Computed values

compound  case  theory  remark  result
Si(001)-2×1 surface without adsorbates  band of the Si-Si stretch of SiH2 bonded to Si (one mode per cell) at the reacting site after the step Si2H6(g) → Si2H5* + H* (at the two atoms of one dimer (bare Si and bare Si)), in-plane cell area of 2.4 nm²  PBEsol  not checked against measurements; the product may have lower forms  infrared intensity I⊥ (per cell, field perpendicular to the surface plane) 0.8 km/mol
RuF(OH)2(H2O)3⁺ (aq)  octahedral, S = 1  B3LYP-D4/C-PCM with 12 explicit outer waters  -  average bond distance r(Ru–F) 1.902 angstrom; mean Ru–OH bond distance 1.935 angstrom; ⟨r(Ru–OH2)⟩ 2.068 angstrom; count of donated hydrogen bonds to outer-sphere water 8; hydrogen-bond number NHB (donor: outer waters, acceptor: solute) 3
pseudomorphic Al0.25Ga0.75N/GaN(0001)  Ga atom (bonded to 3 N at 1.86 to 1.87 Å; 2.4 Å from the defect's centre; 1.7 Å into the GaN from the interface at the N face (000-1) of GaN) at an N vacancy (charge +3; 0.9 Å into the GaN from the interface at the N face (000-1) of GaN) in a stack  PBEsol ΔSCF on HSE06 geometries  atoms' shifts narrowly missed their lab check; one small model of the interface; the alloy is an ordered stand-in; a final state kept from drawing electrons into an empty level  Ga 2p binding energy minus its average over interior sites of the GaN without the defect 1.67 eV; initial-state contribution to the Ga 2p core-level shift relative to the mean line position inside defect-free GaN 1.83 eV; Ga 2p final-state shift vs. the average peak position in the interior of the pristine GaN -0.16 eV
Mo(NH3)(CO)2* → Mo(CO)2* + NH3* on the Mo/N-terminated β-Mo2N(001) surface  -  harmonic transition-state theory on RPBE//rev-vdW-DF2  the surface itself rearranges  decadic logarithm of the forward rate coefficient in s⁻¹ at 200 °C 2.9; decadic logarithm of the forward rate coefficient in s⁻¹ at 300 °C 4.8; decadic logarithm of the forward rate coefficient in s⁻¹ at 400 °C 6.2